Computed values

DFT-HSE06 gives the Cl–Ca complex (Cl_O–Ca_Ga) in beta-Ga2O3 (charge state +1, S = 1/2, at the O site coordinated by 3 Ga (mean bond length 1.91 Å) and the Ga site coordinated by 6 O (mean bond length 2.00 Å), approximately C1 symmetry) a net spin on all the Ca atoms of 0.00 electrons, a net spin on all the Cl atoms of 0.00 electrons, a net spin on all the Ga atoms of -0.01 electrons and a net spin on all the O atoms of 1.02 electrons.